Calculations on a bilayer of MoSiGeN4 (N-Si-N-Mo-N-Ge-N from the bottom) on WSi2N4 in AbBcBbA CaAbAaC stacking (sites lettered from the bottom, anions in capitals, strained to a common lattice) with optB86b-vdW (remark: not checked against measurements) yield an energy difference from the AbBcBbA BcCaCcB stacking of 0.10 meV per unit cell, an interlayer distance between facing atomic planes of 2.988 Å, an electrostatic potential offset between vacuum plateaus (top minus bottom) of -717.9 mV, a rigid-layer shear mode frequency of 15.9 cm⁻¹ and a layer-breathing phonon frequency with the layers treated as rigid of 28.7 cm⁻¹.